First-principles data

Crystal; Symmetry; Method; Relative change in magnetic moment per unit volumetric strain, (dM/M)/(dV/V); B [GPa]
Mn2NiGe; P4/mmm; r2SCAN; 0.78; 116
Zr3VCo8; R3m; r2SCAN; 1.86; 163
tetragonal Nb5Cr4Ru; P4/mmm; r2SCAN; 5.22; 197
tetragonal Y4Ag; I4/mmm; r2SCAN; 0.05; 46.0
cubic ZrCo4Al; F-43m; r2SCAN; 1.84; 160
cubic CuCo5Te8; F-43m; r2SCAN; 2.77; 73.2